Formula; Space group; Case; Method; Result
zirconium pyrovanadate (ZrV2O7); Pa-3, no. 205; conduction electrons; HSE06 + spin-orbit coupling; "Seebeck coefficient at 600 K and a carrier concentration of 1e+18 cm⁻³ -663 uV/K; Seebeck coefficient at 600 K and a carrier concentration of 1e+19 cm⁻³ -465 uV/K; Seebeck coefficient at 600 K and a carrier concentration of 1e+20 cm⁻³ -271 uV/K; Seebeck coefficient at 600 K and a carrier concentration of 1e+21 cm⁻³ -105 uV/K"
Cu2CdSnTeSe3; Cm, no. 8; conduction electrons; HSE06 + spin-orbit coupling; "Seebeck coefficient at 600 K and a carrier concentration of 1e+18 cm⁻³ -286 uV/K; Seebeck coefficient at 600 K and a carrier concentration of 1e+19 cm⁻³ -133 uV/K; Seebeck coefficient at 600 K and a carrier concentration of 1e+20 cm⁻³ -77 uV/K"